Calculated properties

Formula, Symmetry, Method, Result
ScCu9Sn2, R-3m, r²SCAN, interband ε2 (3 eV) 11; interband ε2 (5 eV) 7.2
LaPtCu4, "P-6m2, hexagonal", r²SCAN, interband ε2 (0.5 eV) 128; interband ε2 (0.75 eV) 92; interband ε2 (1 eV) 41; interband ε2 (1.25 eV) 21; interband ε2 (1.5 eV) 16; interband ε2 (2 eV) 13